hydroxyl-covered (-111) face of monoclinic-phase HfO<sub>2</sub> with 2.3 singly coordinated and 2.3 bridging OH species per nm², reaction [C6H5N]H* + Hf(NMe2)4 → [C6H5N]Hf(NMe2)3* + HNMe2 (Hf(NMe2)4 = tetrakis(dimethylamido)hafnium) at a full inhibitor layer of aniline (bound by aniline + OH* → C6H6N* + H2O; 4.6 per nm²), less one molecule per cell,, lateral cell area 1.31 nm², under 10 Pa of gas | transition-state theory on rev-vdW-DF2//r²SCAN+rVV10 (remark: not checked against measurements; from a constrained structure, not a true saddle; with estimated vibrations) | log10 of the rate constant from the adsorbed state in s⁻¹ at 250 °C: -33.9